Computed values

With DFT-r2SCAN, we obtain for YSF [Pnma, No. 62] a highest zone-center phonon frequency of the computed cell of 466.7 1/cm.
With DFT-HSE06, we obtain for Y2Ag2Se3S [Cm] a highest zone-center phonon frequency of the computed cell of 270.1 1/cm and an energy relative to the composition-weighted average of YAgS₂ and YAgSe₂ in their C2/m forms of 3.801 meV per atom.
With DFT-PBEsol, we obtain for Si3GeO8 [P1] a highest zone-center phonon frequency of the computed cell of 1127 1/cm and an energy relative to the composition-weighted average of SiO₂ and GeO₂ in their I4̄ forms of 8.979 meV per atom.
With DFT (LDA), we obtain for CsRbAs2H2 [Cm] a highest zone-center phonon frequency of the computed cell of 1989 1/cm.
Calculations on LuSeF [Cmcm] with DFT-PBEsol yield a highest zone-center phonon frequency of the computed cell of 486.3 1/cm.
With DFT-r2SCAN, we obtain for Au2MnGeS4 [I-4] (on the lattice of Ag2MnGeS4) a highest zone-center phonon frequency of the computed cell of 366.8 1/cm and a highest spin magnetic moment among all atomic sites of 4.320 μ_B.
With DFT (LDA), we obtain for GeSSe [Cmmm, No. 65] a highest zone-center phonon frequency of the computed cell of 423.1 1/cm.
Calculations on ordered In₀.₆₂₅Al₀.₁₂₅Ga₀.₂₅N [Cm, No. 8] with PET-OMAD-S (machine-learned potential) yield a highest zone-center phonon frequency of the computed cell of 671.0 1/cm and an energy relative to the composition-weighted average of In₅Al₃N₈ and In₅Ga₃N₈ in their Cm forms of 0.984 meV per atom.